Calculated properties

HSE gives Cu on B's site in cubic BAs (space group F-43m) (in its lowest form at each charge) (remark: it may have changed its form; not checked against measurements) a change in formation energy at -1% strain under uniaxial stress along [110] in the most favourable orientation (charge -1, Fermi level at the valence band top) of -60 meV.